First-principles data

Crystal & Space group & Case & Functional & Remark & Result \\
\hline
calcium vanadium nitride (Ca3VN3) & Cmcm, No. 63 & carbon substitutional on nitrogen (C_{N}), site 8g at 0.19 0.62 0.25 & HSE06 & - & trap level E_t − E_v (−1/0) 0.83 eV; trap depth E_c − E_t (−1/0) 1.06 eV \\
zinc beryllium sulfide (Zn4BeS5) & I-4m2, No. 119 & interstitial hydrogen (H_{i}) & HSE06 & - & trap level E_t − E_v (−1/+1) 2.21 eV; trap depth E_c − E_t (−1/+1) 1.54 eV \\
Ba2CaTeO6 & Fm-3m & N on O's site & DD-RSH-CAM & - & trap level E_t − E_v (0/+1) 2.53 eV; trap depth E_c − E_t (0/+1) 4.36 eV; trap level E_t − E_v (−1/0) 3.60 eV; trap depth E_c − E_t (−1/0) 3.29 eV \\
cubic HfV2O7 & Pa-3, No. 205 & nitrogen substitutional on oxygen (N_{O}), site 4b at 0.5 0.5 0.5 & HSE06 & - & trap level E_t − E_v (0/+1) 1.50 eV; trap depth E_c − E_t (0/+1) 2.64 eV; trap level E_t − E_v (−1/0) 1.89 eV; trap depth E_c − E_t (−1/0) 2.26 eV \\
cesium platinum carbide (Cs2PtC2) & P-3m1, No. 164 & carbon vacancy (V_{C}) & HSE06 & - & trap level E_t − E_v (+1/+2) 0.00 eV; trap depth E_c − E_t (+1/+2) 1.93 eV; trap level E_t − E_v (0/+1) 0.78 eV; trap depth E_c − E_t (0/+1) 1.15 eV \\
magnesium zinc sulfide (MgZnS2) & P-4m2, No. 115 & sulfur interstitial (S_{i}) & r2SCAN with HSE06 band edges & - & trap level E_t − E_v (0/+1) 0.49 eV; trap depth E_c − E_t (0/+1) 3.32 eV; trap level E_t − E_v (−2/0) 3.32 eV; trap depth E_c − E_t (−2/0) 0.49 eV \\
baddeleyite-type HfO2 & - & yttrium substitutional on hafnium (Y_{Hf}) & r2SCAN with HSE06 band edges & - & trap level E_t − E_v (−1/0) 0.76 eV; trap depth E_c − E_t (−1/0) 4.93 eV \\
Sr3BiN & Pm-3m & O on N's site & DD-RSH-CAM & - & trap level E_t − E_v (0/+1) 0.96 eV; trap depth E_c − E_t (0/+1) 0.00 eV \\
α-Al2O3 & R-3c, No. 167 & copper-carbon pair (Cu_{i}–C_{O}) & PBE0 & C_O–Cu_i(+8) may not be converged; C_O–Cu_i(+7) may not be converged; the host may rearrange around C_O–Cu_i(+7); a level of C_O–Cu_i may be missing & trap level E_t − E_v (+7/+8) 0.59 eV \\
W3Te2Se4 & P-6m2, No. 187 & chromium substitutional on tungsten (Cr_{W}), site 1a at 0 0 0 & r2SCAN+rVV10 with HSE06 band edges & further charges may be stable & trap level E_t − E_v (0/+1) 0.23 eV; trap depth E_c − E_t (0/+1) 0.86 eV; trap level E_t − E_v (−1/0) 0.87 eV; trap depth E_c − E_t (−1/0) 0.22 eV \\
ScGa3N4 & Cm & Ga vacancy, site 2a at 0.5 0 0.49 & r2SCAN with HSE06 band edges & further charges may be stable & trap level E_t − E_v (−2/−1) 1.81 eV; trap depth E_c − E_t (−2/−1) 1.57 eV; trap level E_t − E_v (−3/−2) 2.14 eV; trap depth E_c − E_t (−3/−2) 1.25 eV \\
PdSeO3 & C2/m, No. 12 & iron substitutional on palladium (Fe_{Pd}) & HSE06 & - & trap level E_t − E_v (0/+1) 0.25 eV; trap depth E_c − E_t (0/+1) 1.95 eV \\